A (0001)-oriented surface of ilmenite-type ZnTiO<sub>3</sub> (#148) (9.4 Å thick film) was studied in PBE, where its surface formation energy equals 0.48 J/m². Within r2SCAN, a (111)-oriented surface of YB<sub>6</sub> (#221) (11.7 Å thick film) is found to have a surface formation energy of 1.42 J/m². Within LDA, the (11-20) surface of Ga5P2As3 (R3m) (8.0 Å film) (remark: doubtful: it includes the strain energy of another functional's geometry) is found to have a surface formation energy of 0.83 J/m². Within PET-OMat-S (machine-learned potential), a (010)-oriented surface of Ga<sub>2</sub>AlAs<sub>2</sub>Sb (#8) (4.2 Å thick film) is found to have a surface formation energy of 0.44 J/m².